Calculated properties

crystal, space group, case, theory, remark, result
aluminum nitride, "P6₃mc, #186", "ordered alloy with Si substituting for 1 of 8 Al atoms, wurtzite structure, neutral Al7SiN8 cell of symmetry P3m1, in tension along [0001], other stresses relaxed", DFT-r2SCAN, "run without spin, though a magnetic state lies lower at the highest stress", transverse strain along [21̄1̄0] at 1% tensile strain -0.2 %; transverse strain along [21̄1̄0] at 2.5% tensile strain -0.6 %; transverse strain along [21̄1̄0] at 5% tensile strain -1.0 %; transverse strain along [21̄1̄0] at 7.5% tensile strain -1.4 %; transverse strain along [21̄1̄0] at 10% tensile strain -1.6 %; transverse strain along [21̄1̄0] at 12.5% tensile strain -1.8 %
cubic gallium arsenide, "F4̄3m, #216", "under a constant hydrostatic tension of 2 GPa, in tension along [100], other stresses relaxed, stress and strain counted from the hydrostatic state", DFT-r2SCAN, -, transverse strain along [010] at 15% tensile strain -2.7 %; transverse strain along [010] at 17.5% tensile strain -2.9 %; transverse strain along [010] at 20% tensile strain -3.1 %; transverse strain along [010] at 22.5% tensile strain -3.3 %; transverse strain along [010] at 25% tensile strain -3.4 %; transverse strain along [010] at 27.5% tensile strain -3.7 %